tetragonal K₅PtAuO₂ in P4/mmm, tetragonal, neutral potassium vacancy (14-fold site), supercell size: 36 atoms, reference: pure elements; DFT-r2SCAN; defect formation enthalpy ΔHf 1.21 eV
tetragonal Ca₂PtPd₃Si₄ in P-4m2, tetragonal, neutral platinum-on-silicon antisite defect (site 1 of 3), supercell size: 40 atoms, reference: pure elements; r2SCAN+SOC (remark: doubtful: it includes the strain energy of another functional's geometry); defect formation enthalpy ΔHf 0.16 eV